Calculated properties

NiAg$_{2}$Cu$_{4}$ (space group R3m) by PET-OMat-S (machine-learned potential) => bulk modulus B 127 GPa
TiAg$_{6}$Al$_{5}$ (space group Cmmm), (001) in-plane biaxial strain of +1.5% by DFT (PBEsol) => cell volume per atom 16 A^3/atom
Co$_{3}$Ni (space group P$\bar{6}$m2), pressure: 8 GPa by mBEEF => magnetic moment 1.5 μB per atom
HfCoSi (space group Pnma), (001) in-plane biaxial strain of +1.2% by r2SCAN meta-GGA => cell volume per atom 14 A^3/atom
Ru$_{4}$PdGa$_{5}$ (space group P4/mmm) by DFT-LDA => density of states within about 0.2 eV of the Fermi energy 0.690 states/eV per atom
CsAgAu2Se2 (space group C2/m), -0.8% biaxial strain in the (001) plane by HSE06 hybrid DFT => theoretical direct band gap 2.923 eV, hole effective mass (harmonic mean over directions) 0.542 m0, energy relative to the unstrained structure 0.179 meV atom⁻¹, average of the two in-plane principal stresses (tension taken as positive) -0.123 GPa
Ti3CoPt2Si3 (space group P3m1) by PBEsol+SOC => density of states within about 0.2 eV of the Fermi energy 0.574 states/eV per atom
Sn$_{2}$ZrO$_{4}$ (space group P4$_{2}$/mbc) by r2SCAN+D3(BJ)-ATM (remark: without LO-TO splitting) => top zone-centre optical mode 649 cm⁻¹
C$_{20}$H$_{8}$N$_{2}$S$_{4}$ (space group P2$_{1}$), pressure: 4.5 GPa by HSE12 => theoretical direct band gap 2.386 eV, hole effective mass (harmonic mean over directions) 1.296 m0
WZ GaAs, [0001], [1$\bar{1}$00] shear strain component = +1.8% by r2SCAN+D4 => absorption edge at α = 10 μm⁻¹ 2.439 eV, optical reflectivity at a wavelength of 589 nm 34.35 %, 589 nm refractive index 3.818, extinction coefficient κ (λ = 589 nm) 0.219, 193 nm refractive index 1.400, extinction coefficient κ (λ = 193 nm) 2.858; vs experiment: unstrained GaAs (cubic -43m, F-43m): refractive index 3.6
MgNa$_{2}$SnSe$_{4}$ (space group I$\bar{4}$) by r2SCAN meta-GGA => hole effective mass (harmonic mean over directions) 0.650 m0
C$_{2}$H$_{4}$N$_{2}$S$_{2}$ (space group P2$_{1}$/c) by r2SCAN+D3(BJ) => cell volume per atom 12 A^3/atom
Ga$_{5}$BP$_{4}$Sb$_{2}$ (space group Pmm2) by r2SCAN+D3(BJ) (remark: doubtful: the gap is so narrow that the bands may be crossed or inverted) => theoretical E$_{gap}$ 0.1 eV
CaPt$_{2}$AlSn (space group P4/nmm), +2% strain along [110], no Poisson relaxation by WC => density of states within about 0.2 eV of the Fermi energy 0.568 states/eV per atom
TaV$_{5}$C$_{4}$ (space group P4/m) by r2SCAN meta-GGA => density of states within about 0.2 eV of the Fermi energy 0.506 states/eV per atom
KBrF6 (space group R-3m) by r2SCAN meta-GGA => formation energy -1.6 eV/atom